Within DFT (r2SCAN), RuSF₃ (space group No. 9) is found to have a volume of 15 Å^3/atom.

Within DFT-PBE, NaAgTe (space group No. 62) is found to have a volume of 26 Å^3/atom.

magnesium tellurite (space group No. 148) was studied in r2SCAN+rVV10, where its volume equals 15 Å^3/atom.

Within DFT (r2SCAN), LuCuSi (space group No. 194) is found to have a volume of 17 Å^3/atom.